Simulation summary

Within PBEsol on HSE06 geometries, interstitial Ge in diamond cubic Si in Fd-3m (charge +1, spin 1/2, about C3v symmetry, nucleus: Si with 4 Si at 2.34 to 2.49 Å and 1 Ge at 2.46 Å, 2.46 Å from the atom with the most spin, mean of 3 alike) (remark: this charge is never the stable one; probably depends on the cell's size; the isotropic part lacks core polarization) is found to have an isotropic ²⁹Si hyperfine coupling a of -25.8 MHz and an axial ²⁹Si hyperfine coupling b (A∥ = a + 2b) of -1.86 MHz.